zinc-blende gallium(III) arsenide; r2SCAN meta-GGA; LTC in the direction of easiest heat flow at room temperature from the phonon Boltzmann equation at the r2SCAN level 44.28 W/m-K
rhombohedral BeS4Zn3 (space group R3m, no. 160); r2SCAN meta-GGA; LTC in the direction of easiest heat flow at room temperature from the phonon Boltzmann equation at the r2SCAN level 19.30 W/m-K; lattice thermal conductivity enhancement on isotopic purification at room temperature (r2SCAN) 6.96 %
trigonal S2TeY2 (space group P-3m1, no. 164); r2SCAN+rVV10; LTC in the direction of easiest heat flow at room temperature from the phonon Boltzmann equation at the r2SCAN level 3.80 W/m-K
trigonal Bi2MgO6 (magnesium bismuthate) (space group P-31m, no. 162); r2SCAN meta-GGA; LTC in the direction of easiest heat flow at room temperature from the phonon Boltzmann equation at the r2SCAN level 7.75 W/m-K
In6S7 (space group P21/m); r2SCAN+rVV10; LTC in the direction of easiest heat flow at room temperature from the phonon Boltzmann equation at the r2SCAN level 1.28 W/m-K
CaV2O6 (space group C2/m), temperature: 300; r2SCAN meta-GGA; LTC in the direction of easiest heat flow at room temperature from the phonon Boltzmann equation at the r2SCAN level 6.81 W/m-K; κL (avg., isotopically pure, 300 K, r2SCAN-BTE) 4.17 W/m-K; four-phonon contribution to the total scattering rate of heat-carrying phonons at room temperature (BTE, r2SCAN) 12.2 %; phonon mean free path at which the normalized cumulative κL reaches 0.5 (BTE with r2SCAN, T = 300 K) 4.2 nm; lattice thermal conductivity along the a axis at room temperature from the Boltzmann transport equation with r2SCAN 2.44 W/m-K; phonon thermal conductivity along b at room temperature from r²SCAN Boltzmann transport calculations 6.81 W/m-K
rhombohedral AlCo3Mg2S8 (space group R-3m, no. 166); r2SCAN meta-GGA; LTC in the direction of easiest heat flow at room temperature from the phonon Boltzmann equation at the r2SCAN level 18.73 W/m-K; lattice thermal conductivity enhancement on isotopic purification at room temperature (r2SCAN) 1.43 %
rhombohedral Ba3V2O8 (barium orthovanadate) (space group R-3m, no. 166); r2SCAN+rVV10; LTC in the direction of easiest heat flow at room temperature from the phonon Boltzmann equation at the r2SCAN level 1.23 W/m-K
HT-clinoenstatite magnesium metasilicate; r2SCAN meta-GGA; LTC in the direction of easiest heat flow at room temperature from the phonon Boltzmann equation at the r2SCAN level 12.14 W/m-K
rhombohedral ordered Hg0.5Zn0.5S (space group R3m, no. 160); r2SCAN+rVV10; LTC in the direction of easiest heat flow at room temperature from the phonon Boltzmann equation at the r2SCAN level 1.83 W/m-K
In3AlP4 (space group I-42m), temperature: 300; r2SCAN meta-GGA; LTC in the direction of easiest heat flow at room temperature from the phonon Boltzmann equation at the r2SCAN level 35.63 W/m-K; κL (avg., isotopically pure, 300 K, r2SCAN-BTE) 35.19 W/m-K; four-phonon contribution to the total scattering rate of heat-carrying phonons at room temperature (BTE, r2SCAN) 15.5 %; phonon mean free path at which the normalized cumulative κL reaches 0.5 (BTE with r2SCAN, T = 300 K) 585.8 nm; lattice thermal conductivity along the a axis at room temperature from the Boltzmann transport equation with r2SCAN 35.63 W/m-K; phonon thermal conductivity along b at room temperature from r²SCAN Boltzmann transport calculations 35.63 W/m-K
tetragonal LiInTe2 (lithium indium ditelluride) (space group I-42d, no. 122); r2SCAN+rVV10; LTC in the direction of easiest heat flow at room temperature from the phonon Boltzmann equation at the r2SCAN level 5.28 W/m-K
monoclinic Al2As3In (space group Cc, no. 9); r2SCAN+rVV10; LTC in the direction of easiest heat flow at room temperature from the phonon Boltzmann equation at the r2SCAN level 21.74 W/m-K
tetragonal AlCuTe4Zn2 (space group I-42m, no. 121); r2SCAN+rVV10; LTC in the direction of easiest heat flow at room temperature from the phonon Boltzmann equation at the r2SCAN level 12.61 W/m-K
tetragonal AlInS4Zn (space group I-4, no. 82); r2SCAN meta-GGA; LTC in the direction of easiest heat flow at room temperature from the phonon Boltzmann equation at the r2SCAN level 11.12 W/m-K
Ga2SnTe (space group I-42d); r2SCAN meta-GGA; LTC in the direction of easiest heat flow at room temperature from the phonon Boltzmann equation at the r2SCAN level 9.23 W/m-K